Simulation summary

La2Ni2Ga in C2/c, (010) facet, 8.2 Å film by vdW-DF-C09 (remark: doubtful: it includes the strain energy of another functional's geometry) → γ_surf 1.6 J/m^2
Mn4Fe2PbSi in P-4m2 by SOGGA11 (remark: doubtful) → theoretical energy gap 0.0 eV
MgLa2N2 in I4/mmm, (100) facet, 9.3 Å film by r²SCAN → avg. NN distance r_NN 2.288 Å, distance between the top and bottom atomic planes of the slab 7.437 Å, shortest interatomic distance 2.175 Å
LiAlH4 in I41/a, (001) surface, 13.0 Å film by PBEsol+D3(BJ) → valence band maximum below the vacuum level 6.5 eV
Sn2In3AuS8 in R3m by PBEsol → DOS near E_F (about ±0.4 eV) 0.149 states/eV per atom
In3Te in R-3m by r2SCAN+rVV10+SOC → DOS near E_F (about ±0.4 eV) 0.402 states/eV per atom
davemaoite (calcium metasilicate) in Pm-3m, Si-site Pt, 1 in 8 by DD-PBE0 → theoretical widest gap in the density of states around E_F 5.195 eV, theoretical energy gap between occupied and unoccupied states 5.195 eV
Sc2Ni2Si in Immm, (100) surface, 3.9 Å film by PBEsol → γ_surf 1.9 J/m^2